| compound | case | theory | remark | result |
|---|---|---|---|---|
| N substituting for O near the a-HfO2/a-In3GaZn2O8 interface | at a depth of 6.4 Å in amorphous In3GaZn2O8 from interface 1, with 1 Ga, 2 In and 1 Zn nearest neighbors | TASK | one site in one model; the glass itself may hold the carrier; includes a wider rearrangement of the stack; the same calculation in HSE06 missed its lab check | E_t − E_v (+2/-1), a-In3GaZn2O8 0.76 eV |
| interstitial O atom in the vicinity of the a-Al2O3/a-In3GaZn2O8 interface | 3.6 Å into the amorphous Al2O3 from interface 1, bonded to 1 Al + 1 In + 1 O at charge +1, bonded to 3 Al at charge -2 | HSE | one site in one model; the glass itself may hold the carrier; its depth differs with its charge; this method missed its lab check | E_t − E_v (+1/0), a-In3GaZn2O8 0.82 eV; thermodynamic transition level (+1/0), energy below the conduction band minimum of amorphous In3GaZn2O8 1.44 eV; E_t − E_v (+1/0), a-Al2O3 0.82 eV; thermodynamic transition level (+1/0), energy below the conduction band minimum of amorphous Al2O3 4.61 eV |